Calculated properties

Q: What does HSE give for monoclinic SrV3O8(100) surface [C2/m] (t_film = 12.9 Å) (remark: doubtful: it includes the strain energy of another functional's geometry)?
A: The specific surface energy is 1.0 J/m2.

Q: What does rVV10 give for a 2D sheet of monoclinic ordered TiS0.5Te1.5 [Pm] (2L)?
A: The cleavage energy E_cl is 0.4 J/m2.

Q: What does GW (G₀W₀@r2SCAN) give for monoclinic Mg2SnGe2O8 [C2/m]?
A: The computed band gap is 5.4 eV.

Q: What does HSE give for a neutral Pt vacancy (V_{Pt}) (next to 4 Ge) in monoclinic NbPtGe [P2_1/m] (vs. pure elements, 36 atoms/cell) (remark: doubtful: it includes the strain energy of another functional's geometry)?
A: The formation energy is 1.9 eV.

Q: What does r²SCAN give for Si replacing Al (Si_{Al}) in hexagonal Zr5AlSn3 [P6_3/mcm] (substituted fraction x = 1/4)?
A: The energy of substitution is -1.1 eV.

Task: estimate the r2SCAN+D4 result for As replacing Te (As_{Te}) in tetragonal Ga2Se2Te [I4_1md] (substituted fraction x = 1/6).
Answer: energy of substitution 1.3 eV

Task: estimate the PET-OMat-S (machine-learned potential) result for cubic V4CoRu3 [Im-3m].
Answer: incompressibility 217 GPa

Q: What does HSE give for Ce replacing La (Ce_{La}) in tetragonal LaPdGa5 [P4/mmm] (substituted fraction x = 1/4)?
A: The density of states within about 0.4 eV of the Fermi energy is 0.389 states/eV per atom.

Q: What does PET-OMat-S (machine-learned potential) give for Ca replacing Sn (Ca_{Sn}) in hexagonal Cu3Sn [P6_3/mmc] (substituted fraction x = 1/6)?
A: The energy of substitution is -0.1 eV.

Task: estimate the HSEsol result for monoclinic Sc2Ag2SnS6(010) surface [C2/m] (t_film = 11.2 Å).
Answer: computed direct gap E_g,dir 1.931 eV

Q: What does r²SCAN give for a neutral Mo vacancy (V_{Mo}) in tetragonal NbWMo2Si8 [I4/mmm] (vs. pure elements, 24 atoms/cell)?
A: The formation energy is 4.4 eV.

Q: What does GGA-PBEsol give for a neutral N-on-C antisite in PbC2N2S2 [C2/c] (28-atom cell)?
A: The net spin magnetisation per cell is 1 μ_B and the maximum local spin moment is 0.179 μ_B.